DFT (r2SCAN) run on an extra Cd atom in amorphous Al2O3, charge +1, mean over cells' lowest sites (remark: a learned potential made the glass) finished: atoms-in-molecules (AIM) charge on Cd = 0.77 e, total magnetization = 1 μ_B
B2GP-PLYP-D3(BJ)//ωB97X-D3(BJ) run on dissociative electron attachment to gas-phase MoHCl3 yielding H⁻ and MoCl3 (remark: not checked against measurements) finished: thermochemical threshold at 0 K = 1.87 eV
DFT (PBEsol) run on Mg and Ti co-doped wurtzite AlN (8.33% and 8.33% of cation sites, respectively), (0001) film at 0% biaxial strain, one quasi-random Al40Mg4Ti4N48 cell, uniform polarization reversal through the layered hexagonal structure (remark: not checked against measurements) finished: energy barrier to polarisation reversal, ΔE_b = 283.1 meV per formula unit, end-point energy difference of the switching path (final minus initial) at fixed dopant arrangement = 5.4 meV per formula unit, P_s = ΔP/2 along the c axis = 127.7 μC cm⁻²
transition-state theory on r²SCAN+rVV10 run on amorphous HfO2 with 6.7×10¹⁴ OH/cm², reaction C4H9S* → C4H8 + S* + H* at a full inhibitor layer of butanethiol (bound by BuSH + OH* → C4H9S* + H2O; 3.3 per nm²), 1.19 nm² cell (remark: this method missed its lab check on layers' densities and losses; one patch of a glass that a learned potential made; with estimated vibrations) finished: forward Arrhenius parameter lg(A/s⁻¹) at 250 °C = 12.7, base-10 logarithm of the forward rate constant in s⁻¹ at 250 °C = -6.1
DFT (r2SCAN) run on amorphous InGaZnO4 cooled from the melt at 270 K/ps, Ga atom (bonded to 4 O; 3.51 Å from the defect) at interstitial H (charge -1; as H on metal; nearest metals Zn at 1.7 Å, In at 1.8 Å, Ga at 3.0 Å, Zn at 3.0 Å and Ga at 3.5 Å) (remark: such values missed their lab check; a learned potential made the glass; usually not the lowest form at this charge) finished: ⁷¹Ga NMR quadrupolar coupling parameter C_Q = -22.2 MHz, quadrupole asymmetry parameter η = 0.57
B3LYP-D4/C-PCM with 12 explicit outer waters run on [TeO(HO2)(OH)4]⁻(aq), octahedral, singlet, ligand bound by 1 O, protonated at O; ligand, in any protonation state: peroxide finished: avg. d(Te–O_ligand) = 2.079 Å, mean Te=O distance = 1.869 Å, mean bond length ⟨Te–OH⟩ = 1.995 Å, number of H-bonds donated to outer-shell waters = 4, total number of HBs accepted from the outer solvating waters = 7
rev-vdW-DF2 run on the reaction BF3* → BF2* + F* on Ru(0001) (remark: this method missed its lab check) finished: activation barrier relative to the adsorbed reactant = 0.67 eV, transition-state energy referenced to the vapor-phase reactant = 0.47 eV
DFT (r2SCAN) run on V_O near the m-HfO2(001)/a-SiO2 interface, 1.7 Å into the monoclinic HfO2 from interface 2, at a site bonded to 3 Hf, Fermi level at the VBM of monoclinic HfO2, against O2 molecules (remark: one site in one model; not converged with the cell's size; not checked against measurements) finished: ΔE_f, charge state +2 = 0.19 eV
DFT (r2SCAN) run on WN (Pm-3m), Mo interstitial defect (Mo_{i}) finished: partial charge on molybdenum from Bader analysis = 1.39 e, local magnetic moment on Mo = 0.0 μ_B, Ω_rel = 7.8 Å3, shortest Mo-N interatomic distance = 2.14 Å
HSE06 on r²SCAN+rVV10 geometries run on Zr-doped wurtzite GaN with Zr on 12.5% of cation sites and charge-compensating vacancies on 4.17% of cation sites, stress-free, one quasi-random Ga40Zr6N48 cell, lowest unconstrained path found for polarization reversal in 48 formula units finished: calculated bandgap (at the transition state) = 2.88 eV
r²SCAN+rVV10//rev-vdW-DF2 run on an adlayer of CN on Co(0001), 0.85 nm² cell (remark: not checked against measurements; at best metastable in rev-vdW-DF2; its magnetic state may differ from rev-vdW-DF2's) finished: mean formation energy per adsorbate at 10.6 per nm², referenced to CH4(g), NH3(g) and H2(g) = 3.07 eV, mean formation energy per adsorbate at 11.8 per nm², referenced to CH4(g), NH3(g) and H2(g) = 3.27 eV
r²SCAN+rVV10//rev-vdW-DF2 run on reaction Al(C2H5)3Cl* + Ti(N(CH3)2)2Cl* → Ti(N(CH3)2)2(C2H5)Cl* + Al(C2H5)2Cl* on Al-terminated γ-TiAl(110) (remark: this method puts whole depositions too far uphill; the slab's lower magnetic state isn't used) finished: ΔE_r (each adsorbed species calculated separately) = -0.59 eV
DFT (r2SCAN) run on RuAl (Pm-3m), free-standing 0.98 nm diameter [110] nanowire, 24 atoms per repeat, as Al12Ru12 (remark: magnetic here, unlike the bulk, perhaps spuriously) finished: max. site magnetic moment = 1.12 μ_B, algebraically smallest magnetic moment on any atom (largest moment defined as positive) = -0.02 μ_B, summed site magnetic moments Σm_i per 24-atom cell = 6.34 μ_B
HSE06-D3(BJ)//r²SCAN+rVV10 run on H-covered 2×2 InP(001) surface, reaction H(g) + H* → H2(g) (abstraction by a radical) at a surface P atom, one H on each dimer, 1.39 nm² cell (remark: r2SCAN+rVV10 missed its lab check on barriers; no saddle was found) finished: overall kinetic barrier for reaction and desorption (largest cumulative climb between any state and a later one) = 0.11 eV
transition-state theory with Eckart tunneling on ωB97M-V//ωB97X-D3(BJ) run on ligand redistribution TaCl5(g) + SiH2I2(g) → TaCl4I(g) + SiH2ClI(g) (remark: not checked against measurements) finished: log₁₀ of the rate coefficient in cm³ molecule⁻¹ s⁻¹ at 100 °C in the high-pressure limit = -25.1, log₁₀ of the rate coefficient in cm³ molecule⁻¹ s⁻¹ at 200 °C in the high-pressure limit = -23.1, log₁₀ of the rate coefficient in cm³ molecule⁻¹ s⁻¹ at 300 °C in the high-pressure limit = -21.7, log₁₀ of the rate coefficient in cm³ molecule⁻¹ s⁻¹ at 400 °C in the high-pressure limit = -20.7
DFT (PBEsol) run on a-SiO2 surface at a coverage of 4.1 OH/nm², band of the O-H stretch of OH bonded to Si (2 modes per cell) at the reacting site before the step O-H* + SiMe2(NMe2)2 → O-SiMe(NMe2)2* + CH4, 1.5 nm² cell (remark: not checked against measurements; one small patch, and a learned potential made the glass) finished: per-cell infrared absorption intensity for light polarized normal to the surface = 67 km/mol